{"compound": "SiC", "space_group": "F-43m", "system": "Ti on Si's site at the Si core of the 90° Shockley partial, Burgers vector 1/6⟨112⟩, line along ⟨110⟩, glide plane (111), core structure: glide set, with the double-period reconstruction, one defect per 12.3 Å of line", "method": "r²SCAN", "remark": "this method missed its lab check in Si", "defect–dislocation binding energy for q = 0, positive for attraction [eV]": 0.83}
{"compound": "Si", "space_group": "Fd-3m", "system": "O on Si's site at the perfect 60° dislocation, Burgers vector 1/2⟨110⟩, line along ⟨110⟩, glide plane (111), core structure: glide set, with a 5/7 ring and its core atoms paired along the line, one defect per 15.4 Å of line", "method": "r²SCAN", "remark": "this method missed its lab check; the clean dislocation would itself be charged", "defect–dislocation binding energy for q = 0, positive for attraction [eV]": 2.96}